Computed values

Calculations on the band of the O-H stretch of OH bonded to Si (one mode per cell) at the reacting site after the step O-HfCl3* + N2H4 → O-HfCl2(NHNH2)* + HCl (earlier: HfCl4 binds at O-H and loses Cl as HCl) on hydroxylated α-cristobalite SiO2(101) (single silanols, 4.9 OH/nm²) (simulation cell of 1.6 nm²) with rev-vdW-DF2 (remark: the product may have lower forms) yield a bond length averaged over the stretching bonds of 0.972 Å. Calculations on the band of the Al-F stretch of F bonded to Al (the lower in wavenumber of 2 such; 9 modes per cell) on fluorinated α-Al2O3(1-102), with 8.2 terminal F and 8.2 bridging F per nm² (simulation cell of 1.2 nm²) with rev-vdW-DF2 yield a bond length averaged over the stretching bonds of 1.639 Å. Calculations on the band of the O-H stretch of OH bonded to Ge (3 modes per cell) at the reacting site before the step O-H* + Hf(NEtMe)4 → O-Hf(NEtMe)3* + HNEtMe on Ge(100)-(2×1) surface made up of H–Ge–Ge–OH dimers with all OH groups on one side of the row (simulation cell of 1.3 nm²) with PBEsol yield a bond length averaged over the stretching bonds of 0.976 Å. Calculations on the band of the Si-Si stretch of Si bonded to C, two Cl and Si (mixed with the symmetric Si-Cl stretch of Cl bonded to Si; motion of the slab's own bonds; one mode per cell) at the reacting site after the step Si-H* + Si(nPr)Cl3 → Si-Si(nPr)Cl2* + HCl on H-saturated Si(100)-2×1 (two H per dimer, one on each Si) (simulation cell of 1.2 nm²) with r2SCAN+rVV10 (remark: the product may have lower forms) yield a bond length averaged over the stretching bonds of 2.340 Å, a k_∥ (Cartesian, interatomic, along the bond) of 9.1 eV/Å² and a participation of the named motion in the band of 29 %. With HSE06-D3(BJ), we obtain for the band of the antisymmetric N-H stretch of NH2 bonded to Al and Hf (one mode per cell) at the reacting site after the step N-H* + HfCl4 → N-HfCl3* + HCl on AlN(10-10), with one NH2 on each top Al and one H on each top N (0.9 nm² cell) (remark: the product may have lower forms) a bond length averaged over the stretching bonds of 1.017 Å. With r2SCAN+rVV10, we obtain for the band of the O-H stretch of hydrogen-bonded OH bonded to two Hf (one mode per cell) at the reacting site before the step OH* + aniline → NHPh* + H2O on hydroxylated monoclinic HfO2(-111) with terminal and bridging OH densities of 2.3 and 2.3 nm⁻² respectively (simulation cell of 1.3 nm²) a bond length averaged over the stretching bonds of 0.997 Å, a k_∥ (Cartesian, interatomic, along the bond) of 34.0 eV/Å² and a HB length (H...O) of 1.73 Å. Calculations on the band of the antisymmetric C-H stretch of CH3 bonded to Si (4 modes per cell) at the reacting site after the step N-H* + SiMe3Cl → N-SiMe2Cl* + CH4 on (0001)-oriented β-Si3N4 with 6.0 NH2 and 6.0 NH surface species per nm² (simulation cell of 1.5 nm²) with HSE06-D3(BJ) (remark: the product may have lower forms) yield a bond length averaged over the stretching bonds of 1.093 Å. Calculations on the band of the Zr-O stretch of OH bonded to Zr (3 modes per cell) on hydroxylated m-ZrO2(-111) surface (coverages in nm⁻²: terminal OH 2.3, bridging OH 2.3, H2O 2.3) (simulation cell of 1.3 nm²) with r2SCAN+rVV10 yield a bond length averaged over the stretching bonds of 2.110 Å and a k_∥ (Cartesian, interatomic, along the bond) of 8.7 eV/Å². With rev-vdW-DF2, we obtain for the band of the C-H stretch of CH3 bonded to N (the 3rd highest in wavenumber of 5 such; one mode per cell) at the reacting site after the step Hf(NMe2)4 → Hf(NMe2)3* + NMe2* on bare Ru(0001) (1.0 nm² cell) (remark: the product may have lower forms) a bond length averaged over the stretching bonds of 1.113 Å. Calculations on the band of the Si-H stretch of SiH bonded to two Ge and Si (one mode per cell) at the reacting site after the step SiH2Cl2(g) → SiHCl2* + H* (at the two atoms of one dimer (bare Si and bare Si)) on clean Si0.25Ge0.75(001)-2×1 (simulation cell of 2.5 nm²) with rev-vdW-DF2 (remark: the product may have lower forms) yield a bond length averaged over the stretching bonds of 1.507 Å. Calculations on the band of the Ga-N stretch of NH3 bonded to Ga (3 modes per cell) on GaN(0001) with NH2 and NH3 coadsorbed in a 3:1 ratio and occupying all top-layer Ga sites (simulation cell of 1.0 nm²) with PBEsol (remark: the slab has an unscreened polarization field) yield a bond length averaged over the stretching bonds of 1.986 Å. With PBEsol, we obtain for the band of the O-H stretch of hydrogen-bonded OH bonded to three La (one mode per cell) on hexagonal La2O3(0001) hydroxylated to 10.0 OH groups per nm² (simulation cell of 1.2 nm²) (remark: one of several forms of this termination) a bond length averaged over the stretching bonds of 1.016 Å. With r2SCAN+rVV10, we obtain for the band of the antisymmetric Mo-O stretch of O bonded to Mo and Zn (one mode per cell) at the reacting site after the step O-H* + MoO2Cl2 → O-MoO2Cl* + HCl on hydroxyl-covered wurtzite-type ZnO(0001) with 5.6 bridged OH groups per nm² (simulation cell of 1.1 nm²) (remark: the slab has an unscreened polarization field; the product may have lower forms) a bond length averaged over the stretching bonds of 1.784 Å and a k_∥ (Cartesian, interatomic, along the bond) of 31.2 eV/Å².